Calculated properties

Compound & Space group & System & Functional & Remark & Quadrupole coupling eQVzz/h of ⁶⁷Zn [MHz] & Net spin on the atom (in its Voronoi cell) [electrons] \\
\hline
IGZO (InGaZnO$_4$) & No. 10 & (Zn$_{\mathrm{Ga}}$–Hf$_{\mathrm{In}}$) defect complex, Ga and Zn ordered in rows, charge +1, spin 1/2, on the In site with 6 O at a mean 2.19 Å, about Cs symmetry, nucleus: Zn with 5 O at 1.96 to 2.20 Å, 2.05 Å from the atom with the most spin, mean of 2 alike & PBEsol on HSE06 geometries & not a gapped ground state in this method & 10.6 & 0.020 \\
zincite (ZnO) & - & Tc on Zn's site, charge +1, spin 2, about Cs symmetry, nucleus: Zn with 4 O at 1.95 to 2.01 Å, 3.06 Å from the atom with the most spin & PBEsol on HSE06 geometries & - & 17.2 & 0.011 \\
alpha-gallium nitride & - & (Zn$_{\mathrm{Ga}}$–As$_{\mathrm{N}}$) defect complex, charge 0, spin 1/2, about Cs symmetry, nucleus: Zn with 3 N at 1.96 Å and 1 As at 2.37 Å, part of the defect, 2.37 Å from the atom with the most spin & PBEsol on HSE06 geometries & - & 49.3 & 0.101 \\
monoclinic gallium oxide & - & (Zn$_{\mathrm{Ga}}$–Fe$_{\mathrm{Ga}}$) defect complex, charge +2, spin 3, on the Ga site with 4 O at a mean 1.84 Å and the Ga site with 6 O at a mean 2.00 Å, about C1 symmetry, nucleus: Zn with 4 O at 1.89 to 2.00 Å, part of the defect, 3.3 Å from the atom with the most spin & PBEsol on HSE06 geometries & the ground state is unsure; not a gapped ground state in this method & -18.0 & 0.032 \\